crystal	space group	system	method	remark	result
fluorinated α-Al2O3(0001), with 15.3 F per nm²	-	ligand transfer F* + SiCl(CH3)3 → Cl* + SiF(CH3)3, which hands Cl to a top Al atom (originally bonded to 3 O and 3 F), 1.37 nm² cell	HSE06-D3(BJ)//r2SCAN+rVV10	r2SCAN+rVV10 missed its lab check on barriers; a lower path may exist; a surface atom is also pulled from its site	intrinsic barrier from the adsorbed state 2.86 eV; transition-state energy vs. reactants at infinite separation 2.43 eV; reverse activation barrier relative to an intermediate 2.76 eV; maximum energy climb along the path through desorption, from any state to a later one 2.86 eV
surface-bound Ni(CH3CH(CH3)NCHCHNC(CH3)CH3) on Ni2Al3 (10-11), Al-terminated	-	-	rev-vdW-DF2	-	net atoms-in-molecules (AIM) charge of the adsorbate -3.26 e; work function change upon adsorption at one adsorbate per 1.93 nm² -0.17 eV; largest harmonic frequency of the adsorbed species 3062 cm^-1
dimerized Si(100)-(2×1) with one terminal Si-Cl bond per dimer atom	-	etch step Cl2(g) → Cl (on the site's neighbour Si) + Cl (on the site's own Si), with the surface's Si-Si parted (the first reaction of Cl2 near the Si-Si back bond of (*O)(*Si)(*SiCl)SiCl; O inserted in one of its back bonds), simulation cell of 1.18 nm²	r2SCAN+rVV10	-	outward dipole moment of the cell at the TS relative to the unreacted surface -0.11 e Å; Hirshfeld charge on the reacting Si atom at the transition state 0.26 e; change in the slab's outward dipole per simulation cell from the unreacted surface to the products before desorption 0.03 e Å
cubic Y2O3	Ia-3	Al on Y's site, charge +2, spin 1, on the Y site with 6 O at a mean 2.28 Å, about C2 symmetry, nucleus: O with 4 Y at 2.22 to 2.38 Å, 2.74 Å from the atom with the most spin, mean of 2 alike	DFT-HSE06	the sign means little, as η is near 1	nuclear quadrupole coupling constant of ¹⁷O -1.12 MHz; asymmetry parameter η 0.96
zinc blende Al0.75Sc0.25N with Zn on 4.17% of the cation sites and Hf on 4.17% of the cation sites	-	stress-free, one quasi-random Al32Sc12Hf2Zn2N48 cell	DFT (LDA)	not checked against measurements	total energy relative to the wurtzite structure 103.8 meV per formula unit
prereaction complex for gas-phase formation of Sc(OH)2Br and HBr from Sc(OH)Br2 and H2O by protonolysis	-	2S+1 = 1	ωB97M-V//ωB97X-D3(BJ)	not checked against measurements	H(298 K) − ΣH(free reactants, 298 K) -114.0 kJ mol⁻¹
beta-gallium oxide	-	Zn_Ga-Ga_i, ground-state configuration in each charge state	DFT-r2SCAN	not checked against measurements	V_rel (q = +2, EF = VBM) 15.0 Å^3; relaxation volume at charge +2, Fermi level at the bottom of the conduction band 29.5 Å^3; change in formation energy per unit tensile biaxial strain in the (001) plane for charge state +2 with the Fermi level at the valence band maximum -179 meV/%; strain sensitivity of the charged-state formation energy at the VBM, q = +2, uniaxial tensile stress along [100], signed per unit tensile strain -103 meV/%
bare InAs(110)	-	band of the rock of CH3 bonded to Si (mixed with the antisymmetric Si-C stretch of CH3 bonded to Si; the 3rd highest in wavenumber of 3 such; 2 modes per cell) at the reacting site after the step SiMe3(NMe2) → SiMe3* + NMe2*, 1.6 nm² cell	rev-vdW-DF2	not checked against measurements; the product may have lower forms	infrared intensity per cell for polarization perpendicular to the surface 0.4 km/mol
Mg on Hf's site near the interface of monoclinic HfO2(001) on amorphous SiO2	-	site 1.2 Å inside monoclinic HfO2, counted from interface 2, coordinated to 7 O	DFT-HSE06	one site in one model; involves a charge at which the stack's own anions bond to each other; this method missed its lab check; includes rebonding	vertical 0→-1 transition level above the VBM of monoclinic HfO2 5.98 eV; Franck-Condon shift in the final state of the 0 → -1 charge transition 4.25 eV; 1D configuration coordinate offset ΔQ, charge states 0/-1 13.4 amu^½ Å
ordered Ga0.25Al0.75P	P-43m	point defect Pt_i, ordered alloy	r2SCAN with HSE06 band edges	a lower state may be missing; spin-orbit coupling matters here, and is left out; less sure for a partly filled d or f shell; a charge may not be stable	(+2/+1) thermodynamic transition level above the valence band edge 0.12 eV; (+2/+1) thermodynamic transition level below the conduction band edge 2.18 eV
one P atom on free-standing monolayer h-BN with a single B vacancy whose 3 rim atoms are replaced by O	-	-	transition-state theory on HSE06-D3(BJ) on r2SCAN+rVV10 geometries	not checked against measurements; bonds of the sheet break open; the atom probably desorbs more easily than it passes; assumes that the spin changes freely; rough, by a factor of ten or more; no tunnelling	log10 k (k in s⁻¹) for crossing the sheet's penetration barrier at 25 °C, starting from the landing site -30.0; log10 k (k in s⁻¹) for crossing the sheet's penetration barrier at 400 °C, starting from the landing site -7.5
4H-SiC	P63mc	H on C's site, 4H polytype, quasi-cubic (k) C site, charge -1, H relaxed off the site, no free-carrier scattering, 1e20 defects/cm³	HSE06 (partly with r2SCAN force constants) + T-matrix and Boltzmann transport	the same calculation in r2SCAN missed its lab check on dopants that give free carriers; from a small supercell, whose images affect the defect strongly; rough, as an atom is too loosely held to be harmonic	average defect scattering rate of 2 THz phonons from mass contrast alone 0.010 ns⁻¹; average defect scattering rate of 3 THz phonons from mass contrast alone 0.052 ns⁻¹; average defect scattering rate of 4 THz phonons from mass contrast alone 0.16 ns⁻¹; average defect scattering rate of 6 THz phonons from mass contrast alone 0.80 ns⁻¹; average defect scattering rate of 8 THz phonons from mass contrast alone 2.7 ns⁻¹; average defect scattering rate of 12 THz phonons from mass contrast alone 6.2 ns⁻¹
a free-standing (110) film of 6 cation layers cut from tetragonal (P42/nmc) Hf0.5Zr0.5O2	-	indexed on a 3.6 × 3.6 × 5.2 Å cell, Hf and Zr in alternate planes, with 1 × (3 O replaced by 2 N) on each face per 26 Å² cell	HSE06 on r2SCAN+rVV10 geometries	not checked against measurements; it may have no barrier to the lower form; only metastable; the k-mesh can miss a band edge	ionization energy (IE) on the side with the lower vacuum energy 5.76 eV; electron affinity referenced to the higher of the slab's two vacuum levels 4.14 eV; χ (surface with lower E_vac) 2.40 eV; computed band gap (counting any surface states) 3.35 eV
the reaction SiH3N(CH3)2* → N(CH3)2* + SiH3* on Si-terminated CoSi2(111) precovered with 3.6 CO per nm²	-	1.12 nm² cell	harmonic transition-state theory on RPBE//rev-vdW-DF2	a lower path may have been missed; any barrier to entering the layer is left out; may be too fast, as any rise to the separated fragments isn't counted	log₁₀ of the reaction probability per gas-surface collision at 300 °C, without blocking by the layer -16.0
In-Zn-O in the amorphous phase (In:Zn at. ratio 1:2)	-	O atom (bonded to 2 In and 2 Zn at 2.00 to 2.20 Å), quenched structure 7, no defects	HSE06 on r2SCAN geometries	such values missed their lab check; a learned potential made the glass	oxygen-17 quadrupolar coupling C_Q -2.99 MHz
Ti diffusion along the Σ17 (530)[001] symmetric tilt grain boundary in bcc Mo	-	-	DFT-r2SCAN	this method missed its lab check; may depend on the cell's width	activation energy in the easiest direction minus the bulk value -1.83 eV; activation energy of the triple product sδD_gb minus that of bulk diffusion (easiest direction) -1.75 eV